Formula & Symmetry & Method & Electronic band gap at the r2SCAN level without SOC [eV] \\
\hline
SrInAs & No. 156 & r2SCAN & 0.61 \\
CaLaAsSe & No. 160 & r2SCAN & 1.07 \\